First-principles data

WMo2ReS8 [P3m1] (+2.4% biaxial strain in the (0001) plane) was studied in PBE+D3(BJ) (remark: doubtful), where its density of states within about 0.4 eV of the Fermi level equals 0.256 states/eV per atom and its spin polarisation near the Fermi level equals 19.33 %.
SrHfP2 [R-3m] (at 2 gigapascals) was studied in PBEsol, where its lattice constant a equals 3.820 Å, its lattice constant c equals 20.29 Å, its density equals 6.375 g/cm³, its mean distance to the nearest neighbour equals 2.707 Å, its shortest distance from Hf to its first shell of neighbours equals 2.627 Å and its longest distance from Hf to its first shell of neighbours equals 2.627 Å.